First-principles data

| Formula | Case | Method | Remark | Activation barrier (from the adsorbed state) [eV] | Transition-state energy (relative to the separated reactants) [eV] | Reverse barrier (from the adsorbed products) [eV] |
|---|---|---|---|---|---|---|
| (101) face of α-cristobalite (SiO2) bearing 4.9 single silanols (≡Si–OH) per square nanometre | reaction O-AlCl2* + H2O2 → O-AlCl(OOH)* + HCl (co-reactant's ligand exchange; following O-H* + AlCl3 → O-AlCl2* + HCl; the grafted Al is bonded to one O and one OH of the surface), 1.63 nm² cell | HSE06-D3(BJ)//r2SCAN+rVV10 | r2SCAN+rVV10 missed its lab check on barriers; a higher saddle may lie on the way | 1.31 | 0.41 | 0.51 |